compound; symmetry; case; method; remark; result; experimental value
Ta-Au compound TaAu3; P4/mmm; -; PET-OMat-S (machine-learned potential); -; energy of formation -0.10 eV/atom; -
MoPt2-type Pt2W; -; -; PET-OMAD-S (machine-learned potential); -; volume 15.0 Å³/atom; -
PbZnSeTe; Cc; -; PET-OMAD-S (machine-learned potential); -; bulk modulus 33 GPa; -
Zr-Rh-Au compound ZrRhAu2; P4/mmm; -; HISS; -; volume 17.0 Å³/atom; -
dilithium peroxide; P42/mnm; -0.8% uniaxial strain along [100]; PET-OMat-S (machine-learned potential); -; lowest optical phonon at the zone centre (negative if imaginary) 159.8 cm⁻¹; -
Ba4Au4BiSb3; P-43m; -; DFT (PBEsol); -; lowest optical phonon at the zone centre (negative if imaginary) -25.47 cm⁻¹; -
Cu-Sn compound Cu3Sn; I4/mmm; on the lattice of Cu3Ge; DFT (PBEsol); doubtful: two programs disagree under PBEsol; resistivity times mean free path, ρλ (along c) 8.812 10⁻¹⁶ Ω m²; -
Tl3ClBr2; P-3m1; -; DFT-LDA; doubtful; mean electron mass 0.27 m_e; -
LaBiSc2O6; R3; -; hybrid DFT (HSE06); -; energy of formation -3.02 eV/atom; -
Sr2Ir3Ge (strontium iridium germanide); R-3m; -; optB88-vdW; -; theoretical band gap 0.00 eV; -
Au4Cd2Sn3BiSb2; I-42m; -; DFT (r2SCAN); -; energy of formation -0.06 eV/atom; -
MgAu2S4 (magnesium gold sulfide); I41/a; -; optPBE-vdW; -; hole mass (harmonic mean over directions) 1.114 m_e; -
CdNS3; R-3; -; vdW-DF-cx; -; density of states within about 0.4 eV of the Fermi level 0.168 states/eV per atom; -
Mg-Zr-Zn compound MgZr4Zn; P4/mmm; -; SevenNet-l3i5 (machine-learned potential); -; energy of formation -0.07 eV/atom; -
TeAsBr; P3m1; -; DFT-LDA; doubtful; static permittivity 37.5; -
K2AlTlI6 (potassium aluminum thallium iodide); R3; -; HISS; -; theoretical band gap 2.91 eV; -
CdO; F-43m; at 6 GPa; DFT (r2SCAN); -; "lattice constant a 5.010 Å; density 6.781 g/cm³; mean distance to the nearest neighbour 2.170 Å; shortest distance from Cd to its first shell of neighbours 2.170 Å; longest distance from Cd to its first shell of neighbours 2.170 Å; change in volume -4.851 %"; CdO (cubic, Fm-3m) at ambient pressure: density 8150 kg/m³ (298 K)
KMnSe2 (potassium manganese selenide); I-4m2; -; TM; -; volume 25.5 Å³/atom; -
TiHfSe2Te2; P3m1; -; hybrid DFT (HSE06); -; density of states within about 0.2 eV of the Fermi level 0.154 states/eV per atom; -
MgZnO2 (magnesium zinc oxide); P4/mmm; at 15 GPa; rigid-ion Morse (force field); -; volume 8.7 Å³/atom; -
TiNiSi2; P4/nmm; -; DFT (r2SCAN); -; "lattice constant a 3.576 Å; lattice constant c 8.292 Å; density 5.098 g/cm³; mean distance to the nearest neighbour 2.440 Å"; -
SnIn2Cl2Br2; C2/m; -; rVV10; -; bulk modulus 23 GPa; -
Ta-Fe-Co-Ni compound Ta2FeCoNi4; Cmmm; -; DFT (PBEsol); -; volume 11.9 Å³/atom; -
Zn5Se4Te; I-4m2; +2% biaxial strain in the (100) plane; HSEsol; -; "theoretical smallest direct gap 1.725 eV; energy relative to the unstrained cell 7.002 meV/atom; mean in-plane stress, positive in tension 2.354 GPa"; -